ordered MgS₀.₂Se₀.₆Te₀.₂ (space group R3m, #160) was studied in HSE06 hybrid DFT, where its calculated minimum vertical band gap equals 2.330 eV. Within MACE-MPA-0 (machine-learned potential), Cu₂MnSSe₃Sn (space group Cm, #8) is found to have a B_0 of 53 GPa. Within optB88-vdW, GeHg₂Te₄ (space group I-4, #82) is found to have an atomic volume of 34.6 Å^3/atom. CuKO₂Rb₄Se (space group P4/mmm, #123) was studied in r2SCAN meta-GGA (remark: doubtful), where its directionally averaged hole effective mass (harmonic mean) equals 2.775 mₑ. ClCs₃O₄S (space group P-43m, #215) was studied in SevenNet-0 (machine-learned potential), where its B_0 equals 29 GPa. Within r2SCAN+SOC, AgAuSn8 (space group C222) (-2% biaxial strain in the (100) plane) is found to have an atomic volume of 25.2 Å^3/atom. Within vdW-DF2, BiLaNa₂Te₄ (space group P2/m, #10) is found to have a calculated minimum vertical band gap of 1.355 eV. InO₂Rb (space group R3m, #160) (with the lattice vectors of KInO₂) was studied in HSEsol, where its calculated minimum vertical band gap equals 4.306 eV. Within r2SCAN meta-GGA, Mo₃NbTi (space group R3m, #160) is found to have an atomic volume of 16.1 Å^3/atom. Cs3RbH4Se4 (space group P1) was studied in HSE06 hybrid DFT, where its CBM effective mass equals 0.36 mₑ. Sn₂Ti (space group I4/mmm, #139) was studied in PBEsol+DMFT, where its largest long-lived d-shell local moment in the paramagnetic state equals 0.340 μ_B, its largest instantaneous d-shell magnetic moment equals 1.717 μ_B and its quasiparticle mass renormalization equals 1.231. Within r2SCAN meta-GGA, In5PAsSb3 (space group R3m) is found to have a lattice parameter a of 4.483 angstrom, a unit-cell edge length c of 54.99 angstrom, a crystal density of 5.441 g/cm³ and an average nearest-neighbour interatomic distance of 2.696 angstrom. N₂Ta₃V (space group P3m1, #156) was studied in PET-OMat-S (machine-learned potential), where its Hill-averaged shear modulus G_H equals 85.61 GPa, its E_Hill equals 230.2 GPa, its C11 equals 367.2 GPa, its C12 equals 162.1 GPa, its C13 equals 193.6 GPa and its C33 equals 396.5 GPa. Within DFT-LDA, Br₃H₂ISc₂ (space group P3m1, #156) is found to have a directionally averaged hole effective mass (harmonic mean) of 1.665 mₑ, a Hill-averaged shear modulus G_H of 22.97 GPa, an E_Hill of 57.47 GPa, a C11 of 129.0 GPa and a C12 of 31.36 GPa. Within DFT-LDA, Ga₃GeMg₆Si₂ (space group C2, #5) ((001) plane strained biaxially by -1.6%) is found to have a mean density of states in a window of roughly ±0.4 eV centred on E_F of 0.214 states/eV per atom. S₆V₂W (space group R-3, #148) was studied in rVV10, where its B_0 equals 50 GPa.